DFT results

TiZrPb2O6 (space group R3m), silicon-on-lead substitution, 3a site, CN = 9 (O), d_avg = 2.77 Å by r2SCAN with HSE06 band edges -> zero phonon line (hole capture at charge 0) 2.35 eV, relaxation energy (hole capture at charge 0) 1.08 eV, mean phonon energy (hole capture at charge 0) 67 meV, lower bound on the Huang Rhys factor (hole capture at charge 0) 16.2, classical barrier to nonradiative capture (hole capture at charge 0) 0.37 eV, emission width at 300 K (hole capture at charge 0) 0.68 eV